Computed values

CoGa5Pu in P4/mmm, tetragonal was studied in r2SCAN, where its volume equals 17.1 Å³ per atom.
Within PBEsol, GaMo2O6 in P42/mnm, tetragonal is found to have a net magnetic moment of 0.00 μB per atom.